First-principles data

| Formula | Symmetry | System | Theory | Remark | Result |
|---|---|---|---|---|---|
| α-alumina | R-3c | rhodium incorporated on the aluminum sublattice, charge +1, spin 1/2, about C1 symmetry, nucleus: O with 3 Al at 1.89 to 2.05 Å and 1 Rh at 1.97 Å, 1.97 Å from the atom with the most spin | PBEsol on HSE06 geometries | - | ¹⁷O Fermi contact term -1.60 MHz; electron–nuclear dipolar coupling constant T for ¹⁷O (A∥ = A_iso + 2T) -6.00 MHz; eQV_zz/h at the ¹⁷O nucleus -3.99 MHz; atomic spin population (Voronoi partitioning) 0.032 electrons |
| m-zirconia | - | complex formed by germanium incorporated on the zirconium sublattice and strontium incorporated on the zirconium sublattice, charge -1, spin 1/2, about C1 symmetry, nucleus: O with 3 Zr at 2.06 to 2.14 Å, 2.71 Å from the atom with the most spin | HSE06 hybrid DFT | this charge is never the stable one | ¹⁷O Fermi contact term -4.34 MHz; electron–nuclear dipolar coupling constant T for ¹⁷O (A∥ = A_iso + 2T) -3.12 MHz; eQV_zz/h at the ¹⁷O nucleus -0.60 MHz; quadrupolar asymmetry parameter η_Q 0.25; atomic spin population (Voronoi partitioning) 0.017 electrons; net s-electron spin within the atom's projector augmented-wave sphere 0.001 electrons |
| rutile titanium dioxide | P4_2/mnm | molybdenum incorporated on the titanium sublattice, charge 0, spin 1, about C2h symmetry, nucleus: O with 2 Ti at 1.89 to 1.95 Å and 1 Mo at 2.05 Å, 2.05 Å from the atom with the most spin, mean of 2 alike | DD-PBE0 on HSE06 geometries | - | ¹⁷O Fermi contact term 1.96 MHz; electron–nuclear dipolar coupling constant T for ¹⁷O (A∥ = A_iso + 2T) 2.16 MHz; atomic spin population (Voronoi partitioning) 0.067 electrons |
| magnesium oxide | - | zirconium incorporated on the magnesium sublattice, charge +1, spin 1/2, about D4h symmetry, nucleus: O with 6 Mg at 2.07 to 2.11 Å, 4.71 Å from the atom with the most spin, mean of 8 alike | PBEsol on HSE06 geometries | - | ¹⁷O Fermi contact term -1.61 MHz; electron–nuclear dipolar coupling constant T for ¹⁷O (A∥ = A_iso + 2T) -0.23 MHz; eQV_zz/h at the ¹⁷O nucleus 0.15 MHz; atomic spin population (Voronoi partitioning) 0.001 electrons |
| ordered Hf0.5Zr0.5O2 | Pc | complex formed by aluminum incorporated on the zirconium sublattice and scandium incorporated on the hafnium sublattice, polar orthorhombic phase, Hf and Zr in alternate (001) planes, charge -1, spin 1/2, about C1 symmetry, nucleus: O with 1 Al at 1.94 Å, 1 Sc at 2.41 Å and 1 Zr at 2.41 Å, with the most spin | r²SCAN on HSE06 geometries | this charge is never the stable one; in a test radical the isotropic part was over 25% off the all-electron value | ¹⁷O Fermi contact term -98.6 MHz; electron–nuclear dipolar coupling constant T for ¹⁷O (A∥ = A_iso + 2T) -120 MHz |
| wurtzite ZnO | P63mc | Ag on Zn's site next to a vacancy of O, charge +2, spin 1/2, about Cs symmetry, nucleus: O with 4 Zn at 1.96 to 1.97 Å, 5.19 Å from the atom with the most spin | HSE06 hybrid DFT | - | ¹⁷O Fermi contact term -2.15 MHz; electron–nuclear dipolar coupling constant T for ¹⁷O (A∥ = A_iso + 2T) -1.97 MHz; eQV_zz/h at the ¹⁷O nucleus -0.64 MHz; quadrupolar asymmetry parameter η_Q 0.22; atomic spin population (Voronoi partitioning) 0.011 electrons; PAW-sphere p spin population of the atom 0.010 electrons |
| monoclinic hafnium oxide | - | selenium incorporated on the oxygen sublattice, charge +3, spin 1/2, on the O site with 3 Hf at a mean 2.08 Å, about C1 symmetry, nucleus: O with 1 Se at 1.93 Å and 3 Hf at 2.17 to 2.30 Å, 1.93 Å from the atom with the most spin | DD-PBE0 on HSE06 geometries | this charge is never the stable one | ¹⁷O Fermi contact term -28.3 MHz; electron–nuclear dipolar coupling constant T for ¹⁷O (A∥ = A_iso + 2T) -25.1 MHz; eQV_zz/h at the ¹⁷O nucleus -5.93 MHz; atomic spin population (Voronoi partitioning) 0.143 electrons |
| hexagonal lanthanum oxide | - | complex formed by fluorine incorporated on the oxygen sublattice and nitrogen incorporated on the oxygen sublattice, charge -1, spin 1/2, on the O site with 6 La at a mean 2.73 Å and the O site with 4 La at a mean 2.39 Å, about Cs symmetry, nucleus: O with 4 La at 2.32 to 2.46 Å, 2.46 Å from the atom with the most spin, mean of 2 alike | HSE06 hybrid DFT | this charge is never the stable one; the defect's images may have set the spin's place | ¹⁷O Fermi contact term -2.52 MHz; electron–nuclear dipolar coupling constant T for ¹⁷O (A∥ = A_iso + 2T) -3.47 MHz; atomic spin population (Voronoi partitioning) 0.063 electrons; PAW-sphere p spin population of the atom 0.013 electrons |
| zircon-type ZrSiO4 | - | complex formed by lanthanum incorporated on the zirconium sublattice and a hydrogen interstitial, charge +1, spin 1/2, about C1 symmetry, nucleus: O with 1 Si at 1.67 Å and 2 Zr at 2.24 to 2.29 Å, 2.4 Å from the atom with the most spin | HSE06 hybrid DFT | this charge is never the stable one | ¹⁷O Fermi contact term -47.5 MHz; electron–nuclear dipolar coupling constant T for ¹⁷O (A∥ = A_iso + 2T) -61.6 MHz; eQV_zz/h at the ¹⁷O nucleus -5.04 MHz; quadrupolar asymmetry parameter η_Q 0.87; atomic spin population (Voronoi partitioning) 0.377 electrons; net s-electron spin within the atom's projector augmented-wave sphere 0.009 electrons |
| α-quartz SiO2 | P3221 | Te on O's site, charge +1, spin 1/2, about C1 symmetry, nucleus: O with 2 Si at 1.62 to 1.63 Å, 3.12 Å from the atom with the most spin | HSE06 hybrid DFT | - | ¹⁷O Fermi contact term -22.5 MHz; electron–nuclear dipolar coupling constant T for ¹⁷O (A∥ = A_iso + 2T) -5.00 MHz; eQV_zz/h at the ¹⁷O nucleus -5.40 MHz; quadrupolar asymmetry parameter η_Q 0.32; atomic spin population (Voronoi partitioning) 0.046 electrons; net s-electron spin within the atom's projector augmented-wave sphere 0.003 electrons |
| zircon-type hafnium silicate | - | complex formed by aluminum incorporated on the silicon sublattice and nitrogen incorporated on the oxygen sublattice, charge +1, spin 1/2, about C1 symmetry, nucleus: O with 1 N at 1.43 Å, 1 Si at 1.75 Å and 2 Hf at 2.42 to 2.43 Å, 1.43 Å from the atom with the most spin | r²SCAN on HSE06 geometries | this charge is never the stable one; in a test radical the isotropic part was over 25% off the all-electron value | ¹⁷O Fermi contact term -20.3 MHz; electron–nuclear dipolar coupling constant T for ¹⁷O (A∥ = A_iso + 2T) -10.8 MHz |
| monoclinic gallium oxide | - | rhodium incorporated on the gallium sublattice, charge +2, spin 1, on the Ga site with 6 O at a mean 2.00 Å, about Cs symmetry, nucleus: O with 3 Ga at 1.92 to 2.10 Å and 1 Rh at 2.01 Å, 2.01 Å from the atom with the most spin, mean of 2 alike | r²SCAN on HSE06 geometries | in a test radical the isotropic part was over 25% off the all-electron value | ¹⁷O Fermi contact term -0.84 MHz; electron–nuclear dipolar coupling constant T for ¹⁷O (A∥ = A_iso + 2T) -2.87 MHz |
| rutile germanium dioxide | P4_2/mnm | zinc incorporated on the germanium sublattice, charge 0, spin 1, about Cs symmetry, nucleus: O with 2 Ge at 1.87 to 1.91 Å and 1 Zn at 1.97 Å, 3.07 Å from the atom with the most spin | r²SCAN on HSE06 geometries | in a test radical the isotropic part was over 25% off the all-electron value | ¹⁷O Fermi contact term -23.7 MHz; electron–nuclear dipolar coupling constant T for ¹⁷O (A∥ = A_iso + 2T) -15.7 MHz |
| disilicon dinitride oxide | Cmc2_1 | manganese incorporated on the silicon sublattice, charge -1, spin 2, about C1 symmetry, nucleus: O with 1 Si at 1.60 Å and 1 Mn at 1.81 Å, 1.81 Å from the atom with the most spin | PBEsol on HSE06 geometries | - | ¹⁷O Fermi contact term -1.15 MHz; electron–nuclear dipolar coupling constant T for ¹⁷O (A∥ = A_iso + 2T) 2.70 MHz; eQV_zz/h at the ¹⁷O nucleus -3.23 MHz; atomic spin population (Voronoi partitioning) 0.108 electrons |
| rutile tin dioxide | - | zinc incorporated on the tin sublattice, charge 0, spin 1, about C2v symmetry, nucleus: O with 2 Sn at 2.14 to 2.16 Å and 1 Zn at 2.32 Å, with the most spin, mean of 2 alike | r²SCAN on HSE06 geometries | a lower, rearranged state exists; in a test radical the isotropic part was over 25% off the all-electron value | ¹⁷O Fermi contact term -48.7 MHz; electron–nuclear dipolar coupling constant T for ¹⁷O (A∥ = A_iso + 2T) -60.6 MHz |
| cubic Y2O3 | Ia-3 | Si on Y's site next to interstitial H, charge +1, spin 1/2, on the Y site with 6 O at a mean 2.28 Å, about C1 symmetry, nucleus: O with 3 Y at 2.20 Å, 2.9 Å from the atom with the most spin | r²SCAN on HSE06 geometries | this charge is never the stable one; in a test radical the isotropic part was over 25% off the all-electron value | ¹⁷O Fermi contact term -21.9 MHz; electron–nuclear dipolar coupling constant T for ¹⁷O (A∥ = A_iso + 2T) -4.85 MHz |